DFT results

HSE06 run on AuCs3I2 (space group I4/mmm) finished: computed smallest direct gap = 3.406 eV